Simulation summary

Calculations on the (011) MgAg2F8 surface (P21/c) (top layer F, then F (out of AgF), Ag (out of AgF), F and F, from the bulk band edges) with r2SCAN yield an E_vac − E_CBM of 8.32 eV.

Calculations on the (01-18) SnPbTe2 surface (R3m) (top layer Pb, then Te, from the bulk band edges) with HSE06 yield an E_vac − E_CBM of 3.53 eV.

With HSE06, we obtain for the (100) surface of BaO3 (Aea2) (ending in O over BaO, from the bulk band edges) an E_vac − E_CBM of 0.30 eV.

With r2SCAN+rVV10, we obtain for the (100) C7H12Li2O11S surface (P-1) (top layer half a layer of H, then half a layer of H4O4, H, HO, 2 C, half a layer of H and O, from the bulk band edges) an E_vac − E_CBM of 2.90 eV.

Calculations on the (001) surface of AgMgNiF6 (C2/c) (ending in 3 F over MgNi, from the bulk band edges) with r2SCAN+U yield an E_vac − E_CBM of 8.97 eV.

Calculations on the (01-11) Ti3La6S14 surface (P3) (top layer half a layer of LaS, then La, from the bulk band edges) with r2SCAN yield an E_vac − E_CBM of 3.30 eV.

With r2SCAN+rVV10, we obtain for the (100) surface of Cd3TeSe2 (Fdd2) (ending in Cd over CdTeSe2, from the bulk band edges) an E_vac − E_CBM of 4.80 eV.

Calculations on the (110) Ruddlesden-Popper ZrBa2O4 surface (top layer half a layer of O, then Ba2ZrO2, from the bulk band edges) with HSE06 yield an E_vac − E_CBM of 1.51 eV.

With HSE06, we obtain for the (11-20) HgRb6Se4 surface (P63mc) (top layer Rb, then RbSe, from the bulk band edges) an E_vac − E_CBM of 1.03 eV.

With r2SCAN, we obtain for the (201) melilite-type Be2Pr2GeO7 surface (top layer half a layer of O, then half a layer of O and O, from the bulk band edges) (remark: 4f levels left out) an E_vac − E_CBM of 1.29 eV.

Calculations on the (001) Ru2Ge3 surface (P-4c2) (top layer half a layer of RuGe2, then Ru, from the bulk band edges) with r2SCAN yield an E_vac − E_CBM of 4.00 eV.

With r2SCAN, we obtain for the (100) facet of GaAs (gallium(III) arsenide) (top layer half a layer of Ga, then As, from the bulk band edges) an E_vac − E_CBM of 3.84 eV. When the (100) surface of GaAs (F-43m) is measured, the electron affinity is 4 eV (single crystal, (100) face, photoemission yield spectroscopy).

With r2SCAN, we obtain for the (001) PtY2BaO5 surface (P4/mbm) (top layer half a layer of O, then Y2O, from the bulk band edges) an E_vac − E_CBM of 2.73 eV.

Calculations on the (001) facet of K2Zn(NH2)4 (potassium amidozincate) (P-1) (top layer H, then H, from the bulk band edges) with HSE06 yield an E_vac − E_CBM of 1.29 eV.

With r2SCAN+rVV10, we obtain for the (131) Sr6Se5S surface (C2/m) (top layer Sr6Se5S, then Sr6Se5S, from the bulk band edges) an E_vac − E_CBM of 2.18 eV.

Calculations on the (110) Zn4P6N12Te surface (I-43m) (top layer half a layer of P, then 2 N, from the bulk band edges) with r2SCAN yield an E_vac − E_CBM of 2.16 eV.

With r2SCAN, we obtain for the (001) Cu4Y4K2Se9 surface (C2/m) (top layer KCu, then Se, from the bulk band edges) an E_vac − E_CBM of 3.27 eV.

With r2SCAN, we obtain for the (11-1) MgCu2SiTeSe3 surface (Cm) (top layer half a layer of Mg, then Se, from the bulk band edges) an E_vac − E_CBM of 3.85 eV.

With HSE06, we obtain for the (001) surface of Ba(NH3)(BH4)2 (Pnma) (ending in H over 2 H, from the bulk band edges) an E_vac − E_CBM of 0.82 eV.

With HSE06, we obtain for the (100) surface of CuC4N2H4Cl2 (C2/m) (ending in 2 H over Cl, from the bulk band edges) an E_vac − E_CBM of 3.86 eV.

With r2SCAN, we obtain for the (11-20) facet of LiHF2 (lithium hydrogen difluoride) (R-3m) (top layer LiHF2, then LiHF2, from the bulk band edges) an E_vac − E_CBM of 0.16 eV.

With r2SCAN+rVV10, we obtain for the (100) facet of TeO2 (tellurium dioxide) (P-1) (top layer TeO, then O, from the bulk band edges) an E_vac − E_CBM of 2.86 eV.

Calculations on the (110) surface of Mn2TiO4 (P4322) (ending in half a plane of Mn over O, from the bulk band edges) with HSE06 yield an E_vac − E_CBM of 2.35 eV.

With HSE06, we obtain for the (011) InMgYTe3 surface (Cmcm) (top layer Mg, then Te, from the bulk band edges) an E_vac − E_CBM of 3.19 eV.